DFT results

According to DD-PBE0 on HSE06 geometries, a defect pair of substitutional Si on the B site and a N-site vacancy in c-BN (charge +1, spin 1/2, about Cs symmetry) has a net spin on all the B atoms of 0.64 electrons, a net spin on all the N atoms of 0.20 electrons and a net spin on all the Si atoms of 0.16 electrons.